Computed values

[r2SCAN+U] Cu4FeAl3O8 (P-3m1): E_form = -2.09 eV/atom
[r2SCANh] SrCaRuH6 (F-43m): E_form = -0.74 eV/atom
[r2SCAN] Y2FeRu (I4/mmm): E_form = -0.05 eV/atom
[r2SCAN] Hf3Fe6H8 (I41/a): E_form = -0.17 eV/atom